Calculated properties

compound, space group, system, functional, result
Pt3Pd2, I4/mmm, "(110) surface, 5.8 Å film", r²SCAN, specific surface energy 1.95 J/m2
rhombohedral BaCeO3(11-20) surface, -, 6.2 Å film, r²SCAN, E_vac − E_VBM 5.17 eV
Ca4Zn3Sn, #166, -, PET-MAD-S 1.6 (machine-learned potential), cell volume per atom 25.5 Å3/atom
Ba2Au4In3Sb, #115, -, r²SCAN, density of states N(E) averaged over approximately E_F ± 0.4 eV 0.499 states/eV per atom
AsSe2, #12, "ultrathin sheet, 3 layers", vdW-DF2, electron affinity 4.59 eV
BiSb5Se6Te3, #8, "ultrathin sheet, 1 layer", rVV10, electron affinity 4.98 eV
Cs2NaCrF6(110) surface, #225, 9.2 Å film, r²SCAN, electron affinity 2.33 eV
MnFe3Co, #8, -, PBEsol+DMFT, maximum dynamically screened moment of a d shell in the paramagnetic state 1.981 μ_B; max. instantaneous d moment 2.704 μ_B